Within DFT-PBEsol, adsorbed atomic H on the (111) surface of Pt [Fm-3m] (unreconstructed, with the B step (close-packed, with a triangular microfacet), on the vicinal (332) surface with terraces 12.8 Å wide, one H per 8.3 Å of step, with H at the step, in an hcp hollow, bonded to 1 Pt of the step's edge and 2 Pt of the terrace) is found to have a vertical distance above the unrelaxed step edge of 0.93 angstrom, a Δx from the unrelaxed step edge (+x towards the lower terrace) of -1.72 angstrom and a shortest H-Pt interatomic distance of 1.84 angstrom.
Within DFT-PBEsol, atomic O_ads on the (100) face of Cu [#225] (unreconstructed, with the step along [011], on the vicinal (9 -1 1) surface with terraces 11.4 Å wide, one O per 7.6 Å of step, with O at the step, bonded to 2 Cu of the terrace and 2 Cu of the step's foot) is found to have a vertical distance above the unrelaxed step edge of -0.92 angstrom, a Δx from the unrelaxed step edge (+x towards the lower terrace) of 2.66 angstrom and a shortest O-Cu interatomic distance of 1.94 angstrom.